Relaxed structures from a DFT study of the reaction GeH3Cl(g) → GeH3* + Cl* (dissociative adsorption) at two neighbouring rebonded atoms at a step's foot (bare Si and bare Si) on otherwise H-covered Si(001)-2×1 with rebonded SB steps

They can include metastable forms and reference structures, such as a clean host or a free molecule. Learned potentials proposed many of the starting structures, and made any amorphous part.

A slab (ClGeH93Si204), relaxed in r2SCAN+rVV10 with the first 128 atoms held:
299
Lattice="15.3748 0 0 0 30.7495 0 0 0 25" pbc="T T F"
H 1.922 0.789 6
H 5.766 0.789 6
H 9.609 0.789 6
H 13.453 0.789 6
H 1.922 3.055 6
H 5.766 3.055 6
H 9.609 3.055 6
H 13.453 3.055 6
H 1.922 4.633 6
H 5.766 4.633 6
H 9.609 4.633 6
H 13.453 4.633 6
H 1.922 6.899 6
H 5.766 6.899 6
H 9.609 6.899 6
H 13.453 6.899 6
H 1.922 8.476 6
H 5.766 8.476 6
H 9.609 8.476 6
H 13.453 8.476 6
H 1.922 10.742 6
H 5.766 10.742 6
H 9.609 10.742 6
H 13.453 10.742 6
H 1.922 12.32 6
H 5.766 12.32 6
H 9.609 12.32 6
H 13.453 12.32 6
H 1.922 14.586 6
H 5.766 14.586 6
H 9.609 14.586 6
H 13.453 14.586 6
H 1.922 16.164 6
H 5.766 16.164 6
H 9.609 16.164 6
H 13.453 16.164 6
H 1.922 18.43 6
H 5.766 18.43 6
H 9.609 18.43 6
H 13.453 18.43 6
H 1.922 20.007 6
H 5.766 20.007 6
H 9.609 20.007 6
H 13.453 20.007 6
H 1.922 22.273 6
H 5.766 22.273 6
H 9.609 22.273 6
H 13.453 22.273 6
H 1.922 23.851 6
H 5.766 23.851 6
H 9.609 23.851 6
H 13.453 23.851 6
H 1.922 26.117 6
H 5.766 26.117 6
H 9.609 26.117 6
H 13.453 26.117 6
H 1.922 27.695 6
H 5.766 27.695 6
H 9.609 27.695 6
H 13.453 27.695 6
H 1.922 29.961 6
H 5.766 29.961 6
H 9.609 29.961 6
H 13.453 29.961 6
Si 1.922 1.922 6.968
Si 5.766 1.922 6.968
Si 9.609 1.922 6.968
Si 13.453 1.922 6.968
Si 1.922 5.766 6.968
Si 5.766 5.766 6.968
Si 9.609 5.766 6.968
Si 13.453 5.766 6.968
Si 1.922 9.609 6.968
Si 5.766 9.609 6.968
Si 9.609 9.609 6.968
Si 13.453 9.609 6.968
Si 1.922 13.453 6.968
Si 5.766 13.453 6.968
Si 9.609 13.453 6.968
Si 13.453 13.453 6.968
Si 1.922 17.297 6.968
Si 5.766 17.297 6.968
Si 9.609 17.297 6.968
Si 13.453 17.297 6.968
Si 1.922 21.14 6.968
Si 5.766 21.14 6.968
Si 9.609 21.14 6.968
Si 13.453 21.14 6.968
Si 1.922 24.984 6.968
Si 5.766 24.984 6.968
Si 9.609 24.984 6.968
Si 13.453 24.984 6.968
Si 1.922 28.828 6.968
Si 5.766 28.828 6.968
Si 9.609 28.828 6.968
Si 13.453 28.828 6.968
Si 0 1.922 8.327
Si 3.844 1.922 8.327
Si 7.687 1.922 8.327
Si 11.531 1.922 8.327
Si 0 5.766 8.327
Si 3.844 5.766 8.327
Si 7.687 5.766 8.327
Si 11.531 5.766 8.327
Si 0 9.609 8.327
Si 3.844 9.609 8.327
Si 7.687 9.609 8.327
Si 11.531 9.609 8.327
Si 0 13.453 8.327
Si 3.844 13.453 8.327
Si 7.687 13.453 8.327
Si 11.531 13.453 8.327
Si 0 17.297 8.327
Si 3.844 17.297 8.327
Si 7.687 17.297 8.327
Si 11.531 17.297 8.327
Si 0 21.14 8.327
Si 3.844 21.14 8.327
Si 7.687 21.14 8.327
Si 11.531 21.14 8.327
Si 0 24.984 8.327
Si 3.844 24.984 8.327
Si 7.687 24.984 8.327
Si 11.531 24.984 8.327
Si 0 28.828 8.327
Si 3.844 28.828 8.327
Si 7.687 28.828 8.327
Si 11.531 28.828 8.327
Si 0.004 3.844 9.629
Si 3.846 3.844 9.63
Si 7.686 3.844 9.628
Si 11.531 3.844 9.629
Si 3.874 11.526 9.619
Si 7.66 11.526 9.618
Si 11.544 11.527 9.614
Si 15.363 11.524 9.617
Si 3.863 26.911 9.616
Si 7.668 26.911 9.615
Si 11.551 26.911 9.616
Si 15.355 26.91 9.616
Si 3.873 15.379 9.669
Si 7.659 15.381 9.669
Si 11.553 15.38 9.669
Si 15.354 15.381 9.669
Si 3.877 19.218 9.71
Si 7.653 19.219 9.71
Si 11.563 19.218 9.711
Si 15.342 19.218 9.711
Si 3.868 23.057 9.668
Si 7.662 23.057 9.669
Si 11.556 23.056 9.669
Si 15.35 23.056 9.669
Si 0.006 7.716 9.79
Si 3.855 7.721 9.8
Si 7.675 7.715 9.793
Si 11.525 7.719 9.791
Si -0.001 30.719 9.794
Si 3.846 30.719 9.794
Si 7.685 30.719 9.794
Si 11.533 30.719 9.794
Si 1.924 3.844 10.945
Si 5.767 3.849 10.947
Si 9.608 3.842 10.942
Si 13.455 3.839 10.941
Si 1.93 11.495 10.869
Si 9.606 11.504 10.873
Si 13.448 11.588 10.95
Si 1.922 26.939 10.869
Si 9.609 26.94 10.869
Si 5.77 11.566 10.975
Si 1.925 15.378 10.953
Si 9.605 15.382 10.952
Si 1.922 19.217 11.006
Si 9.608 19.219 11.005
Si 1.922 23.055 10.953
Si 9.609 23.056 10.953
Si 5.766 26.857 10.958
Si 13.453 26.856 10.957
Si 5.767 15.416 11.08
Si 13.454 15.434 11.067
Si 5.765 23.008 11.073
Si 13.453 23.008 11.073
Si 1.925 7.761 11.234
Si 9.6 7.771 11.227
Si 13.453 7.762 11.225
Si 5.765 19.216 11.173
Si 13.452 19.218 11.174
Si 1.923 30.679 11.235
Si 5.766 30.66 11.246
Si 9.609 30.677 11.233
Si 13.454 30.656 11.244
Si 5.769 7.809 11.263
Si 1.933 13.391 12.163
Si 9.576 13.399 12.166
Si 1.922 25.042 12.161
Si 9.609 25.043 12.161
Si 5.787 13.459 12.349
Si 13.465 13.477 12.334
Si 1.924 17.267 12.304
Si 9.604 17.27 12.303
Si 1.922 21.167 12.303
Si 9.608 21.168 12.304
Si 5.766 24.966 12.337
Si 13.453 24.966 12.338
Si 1.924 2.009 12.429
Si 5.766 2.006 12.426
Si 9.607 2.008 12.427
Si 13.457 2 12.424
Si 1.925 5.68 12.427
Si 5.765 5.698 12.421
Si 9.606 5.685 12.418
Si 13.46 5.68 12.422
Si 1.934 9.849 12.528
Si 9.445 9.851 12.53
Si 13.476 9.855 12.54
Si 1.922 28.588 12.526
Si 9.609 28.588 12.526
Si 5.852 9.899 12.602
Si 5.766 17.269 12.552
Si 13.453 17.272 12.558
Si 5.765 21.163 12.554
Si 13.453 21.164 12.556
Si 5.765 28.558 12.559
Si 13.453 28.556 12.56
Si 11.448 10.686 13.476
Si 11.464 13.185 13.539
Si 0.001 2.636 13.642
Si 3.847 2.641 13.642
Si 7.686 2.64 13.642
Si 11.534 2.631 13.635
Si 0.003 5.047 13.64
Si 11.533 5.041 13.622
Si 3.85 5.052 13.64
Si 7.685 5.052 13.633
Si 0.07 13.139 13.567
Si 3.794 13.122 13.567
Si 7.75 13.065 13.602
Si 0.063 25.302 13.567
Si 3.782 25.303 13.567
Si 7.75 25.303 13.567
Si 11.469 25.302 13.567
Si 0.03 10.644 13.736
Si 3.851 10.617 13.73
Si 0.024 27.801 13.737
Si 3.821 27.802 13.736
Si 7.711 27.801 13.736
Si 11.508 27.801 13.736
Si 0.118 17.18 13.803
Si 3.731 17.177 13.802
Si 7.799 17.177 13.805
Si 11.412 17.184 13.801
Si 0.116 21.255 13.804
Si 3.729 21.254 13.803
Si 7.802 21.256 13.803
Si 11.415 21.256 13.803
Si 7.698 10.523 14.074
H 9.729 7.786 14.706
Si 8.371 15.048 14.881
Si 0.72 15.07 14.902
Si 3.14 15.06 14.895
Si 10.79 15.084 14.908
Si 0.713 23.368 14.9
Si 3.133 23.368 14.899
Si 8.398 23.369 14.899
Si 10.818 23.369 14.9
H -0.001 2.113 15.04
H 3.846 2.115 15.041
H 7.689 2.119 15.043
H 11.532 2.12 15.038
H 3.846 5.577 15.039
H 7.7 5.583 15.035
H 11.54 5.559 15.026
H 15.369 5.575 15.038
Si 0.717 19.218 14.98
Si 3.131 19.215 14.978
Si 8.398 19.217 14.978
Si 10.812 19.22 14.981
H 0.016 10.142 15.142
H 3.8 10.141 15.146
H 0.039 28.293 15.146
H 3.805 28.294 15.145
H 7.727 28.294 15.146
H 11.492 28.294 15.145
Cl 11.429 9.999 15.777
Ge 10.006 8.277 16.11
H 0.231 15.067 16.314
H 3.618 15.069 16.311
H 7.911 15.078 16.304
H 11.297 15.061 16.313
H 0.228 23.369 16.313
H 3.617 23.369 16.313
H 7.915 23.37 16.313
H 11.302 23.37 16.313
H 0.224 19.218 16.39
H 3.623 19.218 16.389
H 7.907 19.221 16.389
H 11.308 19.219 16.39
H 10.891 7.356 16.936
H 8.857 8.913 16.852

A slab (ClGeH93Si204), relaxed in r2SCAN+rVV10 with the first 128 atoms held:
299
Lattice="15.3748 0 0 0 30.7495 0 0 0 25" pbc="T T F"
H 1.922 0.789 6
H 5.766 0.789 6
H 9.609 0.789 6
H 13.453 0.789 6
H 1.922 3.055 6
H 5.766 3.055 6
H 9.609 3.055 6
H 13.453 3.055 6
H 1.922 4.633 6
H 5.766 4.633 6
H 9.609 4.633 6
H 13.453 4.633 6
H 1.922 6.899 6
H 5.766 6.899 6
H 9.609 6.899 6
H 13.453 6.899 6
H 1.922 8.476 6
H 5.766 8.476 6
H 9.609 8.476 6
H 13.453 8.476 6
H 1.922 10.742 6
H 5.766 10.742 6
H 9.609 10.742 6
H 13.453 10.742 6
H 1.922 12.32 6
H 5.766 12.32 6
H 9.609 12.32 6
H 13.453 12.32 6
H 1.922 14.586 6
H 5.766 14.586 6
H 9.609 14.586 6
H 13.453 14.586 6
H 1.922 16.164 6
H 5.766 16.164 6
H 9.609 16.164 6
H 13.453 16.164 6
H 1.922 18.43 6
H 5.766 18.43 6
H 9.609 18.43 6
H 13.453 18.43 6
H 1.922 20.007 6
H 5.766 20.007 6
H 9.609 20.007 6
H 13.453 20.007 6
H 1.922 22.273 6
H 5.766 22.273 6
H 9.609 22.273 6
H 13.453 22.273 6
H 1.922 23.851 6
H 5.766 23.851 6
H 9.609 23.851 6
H 13.453 23.851 6
H 1.922 26.117 6
H 5.766 26.117 6
H 9.609 26.117 6
H 13.453 26.117 6
H 1.922 27.695 6
H 5.766 27.695 6
H 9.609 27.695 6
H 13.453 27.695 6
H 1.922 29.961 6
H 5.766 29.961 6
H 9.609 29.961 6
H 13.453 29.961 6
Si 1.922 1.922 6.968
Si 5.766 1.922 6.968
Si 9.609 1.922 6.968
Si 13.453 1.922 6.968
Si 1.922 5.766 6.968
Si 5.766 5.766 6.968
Si 9.609 5.766 6.968
Si 13.453 5.766 6.968
Si 1.922 9.609 6.968
Si 5.766 9.609 6.968
Si 9.609 9.609 6.968
Si 13.453 9.609 6.968
Si 1.922 13.453 6.968
Si 5.766 13.453 6.968
Si 9.609 13.453 6.968
Si 13.453 13.453 6.968
Si 1.922 17.297 6.968
Si 5.766 17.297 6.968
Si 9.609 17.297 6.968
Si 13.453 17.297 6.968
Si 1.922 21.14 6.968
Si 5.766 21.14 6.968
Si 9.609 21.14 6.968
Si 13.453 21.14 6.968
Si 1.922 24.984 6.968
Si 5.766 24.984 6.968
Si 9.609 24.984 6.968
Si 13.453 24.984 6.968
Si 1.922 28.828 6.968
Si 5.766 28.828 6.968
Si 9.609 28.828 6.968
Si 13.453 28.828 6.968
Si 0 1.922 8.327
Si 3.844 1.922 8.327
Si 7.687 1.922 8.327
Si 11.531 1.922 8.327
Si 0 5.766 8.327
Si 3.844 5.766 8.327
Si 7.687 5.766 8.327
Si 11.531 5.766 8.327
Si 0 9.609 8.327
Si 3.844 9.609 8.327
Si 7.687 9.609 8.327
Si 11.531 9.609 8.327
Si 0 13.453 8.327
Si 3.844 13.453 8.327
Si 7.687 13.453 8.327
Si 11.531 13.453 8.327
Si 0 17.297 8.327
Si 3.844 17.297 8.327
Si 7.687 17.297 8.327
Si 11.531 17.297 8.327
Si 0 21.14 8.327
Si 3.844 21.14 8.327
Si 7.687 21.14 8.327
Si 11.531 21.14 8.327
Si 0 24.984 8.327
Si 3.844 24.984 8.327
Si 7.687 24.984 8.327
Si 11.531 24.984 8.327
Si 0 28.828 8.327
Si 3.844 28.828 8.327
Si 7.687 28.828 8.327
Si 11.531 28.828 8.327
Si 0 3.844 9.63
Si 3.842 3.844 9.63
Si 7.692 3.844 9.629
Si 11.535 3.844 9.628
Si 3.851 11.525 9.614
Si 7.682 11.528 9.614
Si 11.552 11.525 9.622
Si 15.339 11.527 9.618
Si 3.863 26.91 9.616
Si 7.668 26.91 9.616
Si 11.551 26.91 9.615
Si 15.355 26.911 9.615
Si 3.863 15.381 9.668
Si 7.666 15.38 9.668
Si 11.559 15.381 9.669
Si 15.343 15.38 9.669
Si 3.876 19.218 9.711
Si 7.655 19.218 9.711
Si 11.565 19.218 9.71
Si 15.341 19.218 9.71
Si 3.869 23.056 9.669
Si 7.663 23.056 9.669
Si 11.556 23.056 9.668
Si 15.35 23.056 9.668
Si 3.837 7.715 9.789
Si 7.701 7.719 9.793
Si 11.542 7.717 9.796
Si 15.361 7.72 9.799
Si 3.845 30.719 9.794
Si 7.686 30.719 9.794
Si 11.535 30.718 9.793
Si 15.373 30.719 9.794
Si 1.922 3.845 10.946
Si 5.767 3.838 10.94
Si 9.615 3.843 10.942
Si 13.454 3.848 10.947
Si 1.909 11.497 10.867
Si 9.61 11.488 10.89
Si 5.77 11.601 10.937
Si 1.922 26.939 10.869
Si 9.61 26.939 10.869
Si 13.445 11.562 10.976
Si 1.916 15.38 10.952
Si 9.613 15.379 10.951
Si 1.921 19.217 11.006
Si 9.61 19.217 11.006
Si 1.922 23.055 10.953
Si 9.61 23.055 10.953
Si 5.766 26.856 10.957
Si 13.453 26.857 10.958
Si 5.764 15.439 11.064
Si 13.45 15.413 11.081
Si 5.766 23.009 11.073
Si 13.453 23.008 11.072
Si 1.917 7.761 11.232
Si 5.768 7.762 11.218
Si 9.62 7.773 11.238
Si 5.766 19.219 11.174
Si 13.453 19.215 11.173
Si 1.922 30.679 11.235
Si 5.765 30.655 11.243
Si 9.612 30.675 11.231
Si 13.454 30.659 11.245
Si 13.449 7.81 11.265
Si 1.904 13.392 12.161
Si 9.645 13.397 12.166
Si 1.922 25.043 12.161
Si 9.61 25.042 12.161
Si 5.754 13.483 12.33
Si 1.918 17.268 12.303
Si 9.615 17.267 12.303
Si 1.921 21.167 12.303
Si 9.61 21.167 12.303
Si 5.766 24.966 12.338
Si 13.453 24.966 12.337
Si 1.921 2.01 12.43
Si 5.765 1.998 12.424
Si 9.618 2.005 12.423
Si 13.455 2.004 12.425
Si 1.918 5.682 12.428
Si 5.769 5.68 12.422
Si 9.624 5.683 12.42
Si 13.453 5.697 12.42
Si 13.424 13.456 12.35
Si 1.901 9.849 12.525
Si 5.738 9.865 12.517
Si 1.922 28.587 12.526
Si 9.61 28.586 12.525
Si 9.776 9.84 12.565
Si 13.356 9.898 12.604
Si 5.765 17.274 12.558
Si 13.45 17.267 12.552
Si 5.766 21.165 12.556
Si 13.453 21.162 12.554
Si 5.766 28.556 12.56
Si 13.453 28.557 12.559
Si 7.759 10.699 13.463
Si 7.755 13.191 13.535
Si 3.847 2.636 13.642
Si 7.691 2.624 13.631
Si 11.536 2.638 13.641
Si 15.373 2.641 13.642
Si 3.846 5.049 13.635
Si 7.699 5.031 13.618
Si 11.54 5.049 13.641
Si 15.369 5.052 13.64
Si 0.045 13.121 13.566
Si 3.772 13.147 13.559
Si 11.465 13.055 13.608
Si 0.062 25.302 13.567
Si 3.781 25.302 13.567
Si 7.75 25.302 13.567
Si 11.469 25.302 13.567
Si 15.359 10.616 13.73
Si 3.81 10.653 13.716
Si 0.024 27.801 13.736
Si 3.82 27.8 13.737
Si 7.712 27.801 13.736
Si 11.508 27.801 13.736
Si 0.111 17.177 13.802
Si 3.725 17.182 13.802
Si 7.807 17.185 13.801
Si 11.418 17.173 13.806
Si 0.115 21.254 13.803
Si 3.728 21.255 13.803
Si 7.804 21.256 13.803
Si 11.417 21.254 13.803
Si 11.524 10.505 14.108
H 6.118 7.818 14.695
Si 10.849 15.043 14.881
Si 0.7 15.059 14.895
Si 3.121 15.072 14.901
Si 8.429 15.085 14.909
Si 0.711 23.368 14.899
Si 3.131 23.368 14.9
Si 8.4 23.369 14.9
Si 10.821 23.368 14.899
H 0 2.115 15.04
H 3.85 2.119 15.043
H 7.69 2.115 15.035
H 11.532 2.109 15.038
H 7.699 5.535 15.028
H 0.001 5.576 15.039
H 3.861 5.582 15.035
H 11.53 5.573 15.04
Si 0.712 19.215 14.978
Si 3.126 19.218 14.98
Si 8.407 19.22 14.981
Si 10.821 19.215 14.978
H 0.042 10.141 15.146
H 3.838 10.145 15.124
H 0.04 28.293 15.146
H 3.805 28.293 15.146
H 7.727 28.294 15.145
H 11.492 28.293 15.146
Cl 7.689 10.089 15.814
Ge 6.437 8.255 16.11
H 0.226 15.068 16.312
H 3.612 15.064 16.313
H 7.92 15.061 16.314
H 11.305 15.077 16.305
H 0.227 23.369 16.313
H 3.615 23.369 16.314
H 7.916 23.37 16.314
H 11.305 23.37 16.313
H 0.22 19.218 16.389
H 3.621 19.218 16.39
H 7.911 19.218 16.39
H 11.311 19.22 16.389
H 7.377 7.353 16.88
H 5.261 8.768 16.911

A slab (ClGeH93Si204), relaxed in r2SCAN+rVV10 with the first 128 atoms held:
299
Lattice="15.3748 0 0 0 30.7495 0 0 0 25" pbc="T T F"
H 1.922 0.789 6
H 5.766 0.789 6
H 9.609 0.789 6
H 13.453 0.789 6
H 1.922 3.055 6
H 5.766 3.055 6
H 9.609 3.055 6
H 13.453 3.055 6
H 1.922 4.633 6
H 5.766 4.633 6
H 9.609 4.633 6
H 13.453 4.633 6
H 1.922 6.899 6
H 5.766 6.899 6
H 9.609 6.899 6
H 13.453 6.899 6
H 1.922 8.476 6
H 5.766 8.476 6
H 9.609 8.476 6
H 13.453 8.476 6
H 1.922 10.742 6
H 5.766 10.742 6
H 9.609 10.742 6
H 13.453 10.742 6
H 1.922 12.32 6
H 5.766 12.32 6
H 9.609 12.32 6
H 13.453 12.32 6
H 1.922 14.586 6
H 5.766 14.586 6
H 9.609 14.586 6
H 13.453 14.586 6
H 1.922 16.164 6
H 5.766 16.164 6
H 9.609 16.164 6
H 13.453 16.164 6
H 1.922 18.43 6
H 5.766 18.43 6
H 9.609 18.43 6
H 13.453 18.43 6
H 1.922 20.007 6
H 5.766 20.007 6
H 9.609 20.007 6
H 13.453 20.007 6
H 1.922 22.273 6
H 5.766 22.273 6
H 9.609 22.273 6
H 13.453 22.273 6
H 1.922 23.851 6
H 5.766 23.851 6
H 9.609 23.851 6
H 13.453 23.851 6
H 1.922 26.117 6
H 5.766 26.117 6
H 9.609 26.117 6
H 13.453 26.117 6
H 1.922 27.695 6
H 5.766 27.695 6
H 9.609 27.695 6
H 13.453 27.695 6
H 1.922 29.961 6
H 5.766 29.961 6
H 9.609 29.961 6
H 13.453 29.961 6
Si 1.922 1.922 6.968
Si 5.766 1.922 6.968
Si 9.609 1.922 6.968
Si 13.453 1.922 6.968
Si 1.922 5.766 6.968
Si 5.766 5.766 6.968
Si 9.609 5.766 6.968
Si 13.453 5.766 6.968
Si 1.922 9.609 6.968
Si 5.766 9.609 6.968
Si 9.609 9.609 6.968
Si 13.453 9.609 6.968
Si 1.922 13.453 6.968
Si 5.766 13.453 6.968
Si 9.609 13.453 6.968
Si 13.453 13.453 6.968
Si 1.922 17.297 6.968
Si 5.766 17.297 6.968
Si 9.609 17.297 6.968
Si 13.453 17.297 6.968
Si 1.922 21.14 6.968
Si 5.766 21.14 6.968
Si 9.609 21.14 6.968
Si 13.453 21.14 6.968
Si 1.922 24.984 6.968
Si 5.766 24.984 6.968
Si 9.609 24.984 6.968
Si 13.453 24.984 6.968
Si 1.922 28.828 6.968
Si 5.766 28.828 6.968
Si 9.609 28.828 6.968
Si 13.453 28.828 6.968
Si 0 1.922 8.327
Si 3.844 1.922 8.327
Si 7.687 1.922 8.327
Si 11.531 1.922 8.327
Si 0 5.766 8.327
Si 3.844 5.766 8.327
Si 7.687 5.766 8.327
Si 11.531 5.766 8.327
Si 0 9.609 8.327
Si 3.844 9.609 8.327
Si 7.687 9.609 8.327
Si 11.531 9.609 8.327
Si 0 13.453 8.327
Si 3.844 13.453 8.327
Si 7.687 13.453 8.327
Si 11.531 13.453 8.327
Si 0 17.297 8.327
Si 3.844 17.297 8.327
Si 7.687 17.297 8.327
Si 11.531 17.297 8.327
Si 0 21.14 8.327
Si 3.844 21.14 8.327
Si 7.687 21.14 8.327
Si 11.531 21.14 8.327
Si 0 24.984 8.327
Si 3.844 24.984 8.327
Si 7.687 24.984 8.327
Si 11.531 24.984 8.327
Si 0 28.828 8.327
Si 3.844 28.828 8.327
Si 7.687 28.828 8.327
Si 11.531 28.828 8.327
Si 0 3.844 9.63
Si 3.843 3.844 9.63
Si 7.688 3.843 9.63
Si 11.531 3.843 9.63
Si 3.861 11.527 9.613
Si 7.673 11.525 9.621
Si 11.548 11.525 9.621
Si 15.355 11.527 9.615
Si 3.863 26.911 9.616
Si 7.668 26.911 9.616
Si 11.551 26.911 9.616
Si 15.355 26.911 9.616
Si 3.867 15.381 9.667
Si 7.663 15.381 9.668
Si 11.558 15.381 9.668
Si 15.35 15.381 9.668
Si 3.877 19.218 9.711
Si 7.655 19.219 9.711
Si 11.564 19.218 9.711
Si 15.342 19.218 9.711
Si 3.869 23.056 9.669
Si 7.663 23.057 9.669
Si 11.556 23.057 9.669
Si 15.35 23.056 9.669
Si -0.001 7.717 9.793
Si 3.844 7.717 9.792
Si 7.686 7.718 9.794
Si 11.533 7.718 9.794
Si 3.846 30.719 9.794
Si 7.685 30.719 9.794
Si 11.533 30.719 9.794
Si 15.373 30.719 9.794
Si 1.922 3.843 10.944
Si 5.765 3.842 10.944
Si 9.609 3.842 10.944
Si 13.453 3.843 10.944
Si 1.921 11.497 10.867
Si 9.61 11.49 10.89
Si 1.922 26.94 10.869
Si 9.609 26.94 10.869
Si 5.766 11.581 10.954
Si 13.451 11.579 10.959
Si 1.922 15.381 10.953
Si 9.61 15.385 10.951
Si 1.922 19.218 11.006
Si 9.609 19.218 11.006
Si 1.922 23.056 10.953
Si 9.609 23.056 10.953
Si 5.766 26.857 10.958
Si 13.453 26.857 10.958
Si 5.763 15.433 11.069
Si 13.455 15.429 11.072
Si 5.766 23.009 11.073
Si 13.453 23.009 11.073
Si 1.922 7.757 11.234
Si 5.764 7.773 11.239
Si 9.61 7.754 11.235
Si 13.454 7.776 11.242
Si 5.766 19.219 11.174
Si 13.453 19.218 11.175
Si 1.922 30.679 11.234
Si 5.765 30.659 11.245
Si 9.609 30.678 11.234
Si 13.453 30.659 11.245
Si 1.922 13.393 12.161
Si 9.614 13.401 12.162
Si 1.922 25.043 12.161
Si 9.609 25.043 12.161
Si 5.76 13.475 12.33
Si 13.456 13.472 12.337
Si 1.922 17.269 12.304
Si 9.61 17.271 12.306
Si 1.922 21.168 12.304
Si 9.609 21.168 12.303
Si 5.766 24.967 12.338
Si 13.453 24.966 12.338
Si 1.922 2.009 12.428
Si 5.765 2.002 12.426
Si 9.609 2.009 12.429
Si 13.453 2.003 12.426
Si 1.921 5.677 12.428
Si 5.765 5.683 12.425
Si 9.61 5.675 12.428
Si 13.453 5.683 12.426
Si 1.921 9.849 12.524
Si 5.76 9.869 12.548
Si 1.922 28.588 12.525
Si 9.609 28.588 12.525
Si 9.614 9.826 12.551
Si 13.454 9.871 12.556
Si 5.767 17.274 12.556
Si 13.451 17.272 12.557
Si 5.766 21.165 12.555
Si 13.453 21.164 12.556
Si 5.766 28.557 12.559
Si 13.453 28.557 12.559
Si 3.845 2.638 13.641
Si 7.686 2.637 13.641
Si 11.533 2.637 13.641
Si 15.373 2.638 13.641
Si 3.845 5.049 13.641
Si 7.686 5.049 13.641
Si 11.533 5.048 13.642
Si 15.373 5.049 13.641
Si 0.063 13.132 13.567
Si 3.782 13.133 13.565
Si 11.473 13.147 13.566
Si 7.745 13.152 13.551
Si 0.062 25.303 13.567
Si 3.781 25.303 13.567
Si 7.75 25.303 13.567
Si 11.469 25.303 13.567
Si 0.023 10.632 13.735
Si 3.821 10.633 13.731
Si 11.517 10.649 13.713
Si 7.7 10.655 13.684
Si 0.024 27.802 13.736
Si 3.82 27.802 13.736
Si 7.711 27.802 13.736
Si 11.507 27.802 13.736
Si 0.115 17.18 13.804
Si 3.729 17.181 13.803
Si 7.803 17.182 13.806
Si 11.415 17.179 13.808
Si 0.115 21.256 13.803
Si 3.728 21.256 13.803
Si 7.803 21.257 13.803
Si 11.415 21.257 13.804
Si 0.712 15.066 14.9
Si 3.133 15.067 14.899
Si 8.398 15.069 14.902
Si 10.818 15.069 14.91
Si 0.712 23.369 14.9
Si 3.132 23.369 14.9
Si 8.399 23.37 14.9
Si 10.82 23.37 14.9
H 0 2.112 15.039
H 3.844 2.112 15.039
H 7.686 2.112 15.039
H 11.532 2.111 15.039
H -0.001 5.575 15.039
H 3.845 5.575 15.038
H 7.686 5.575 15.039
H 11.532 5.575 15.039
Si 0.715 19.218 14.98
Si 3.129 19.218 14.98
Si 8.402 19.22 14.98
Si 10.817 19.22 14.981
H 0.041 10.142 15.144
H 3.812 10.143 15.142
H 0.04 28.293 15.146
H 3.804 28.293 15.146
H 7.727 28.293 15.146
H 11.491 28.293 15.146
H 0.231 15.066 16.314
H 3.62 15.065 16.312
H 7.898 15.063 16.311
H 11.304 15.071 16.322
H 0.228 23.369 16.314
H 3.616 23.369 16.314
H 7.915 23.37 16.314
H 11.304 23.37 16.314
H 0.222 19.218 16.39
H 3.623 19.218 16.39
H 7.908 19.221 16.39
H 11.309 19.222 16.391
H 6.536 12.496 16.506
Cl 9.468 11.985 16.723
H 7.171 10.178 17.283
Ge 7.436 11.667 17.409
H 7.411 12.149 18.85
